DFT results

transition-state theory on r²SCAN+rVV10 (no better than guessing on published processes) predicts that the initial uptake of RuO4 after the inhibitor benzenethiol (100 Pa; a layer with a one-molecule gap in each cell wherever it stays) on clean TiN(100) versus NH2/NH-terminated amorphous Si3N4 (4.3 and 4.3 nm⁻², respectively) (precursor partial pressure 10 Pa) (remark: this method missed its lab check on sticking probabilities; first steps on ideal surfaces, not a film's selectivity; one patch of a glass that a learned potential made; the limits are for a further step that takes 1 s or no time; the slab has a lower form; this approach missed its lab check on selectivity; uptake on TiN(100) is rough) has a lower-bound log₁₀ uptake-rate ratio, TiN(100)/Si3N4, at 150 °C of 7.5, a lower-bound log₁₀ uptake-rate ratio, TiN(100)/Si3N4, at 250 °C of 6.9, a lower-bound log₁₀ uptake-rate ratio, TiN(100)/Si3N4, at 350 °C of 6.4, an upper limit of lg(R_TiN(100)/R_Si3N4) at T = 150 °C of 10.4, an upper limit of lg(R_TiN(100)/R_Si3N4) at T = 250 °C of 9.2 and an upper limit of lg(R_TiN(100)/R_Si3N4) at T = 350 °C of 8.4.